## the reaction SiClF* → SiCl* + F* on Si-terminated NiSi2(111)
rev-vdW-DF2 results
F-Si bond length in the transition state (breaking bond): 2.08 Å
imaginary frequency of the transition state (magnitude, rigid slab): 157 cm^-1
Bader charge on the adsorbate in the transition state (net): -0.61 e
ΔE_ZPE‡ for the forward reaction: -0.03 eV

## SiF4* -> SiF3* + F* on PtSi(011) with Si termination, in the b < a < c setting
rev-vdW-DF2 results
F-Si bond length in the transition state (breaking bond): 1.74 Å
imaginary frequency of the transition state (magnitude, rigid slab): 58 cm^-1
Bader charge on the adsorbate in the transition state (net): -0.44 e
ΔE_ZPE‡ for the forward reaction: -0.04 eV

## surface reaction SiH2F* → SiH2* + F* on the Si-terminated MnP-type RhSi(011) surface (axes b < a < c)
rev-vdW-DF2 results
F-Si bond length in the transition state (breaking bond): 2.02 Å
imaginary frequency of the transition state (magnitude, rigid slab): 106 cm^-1
Bader charge on the adsorbate in the transition state (net): -0.16 e
ΔE_ZPE‡ for the forward reaction: -0.02 eV

## *SiFI2 → *SiI2 + *F on C54-TiSi2(111) (Si-terminated)
rev-vdW-DF2 results
F-Si bond length in the transition state (breaking bond): 2.13 Å
imaginary frequency of the transition state (magnitude, rigid slab): 161 cm^-1
Bader charge on the adsorbate in the transition state (net): -0.85 e
ΔE_ZPE‡ for the forward reaction: -0.03 eV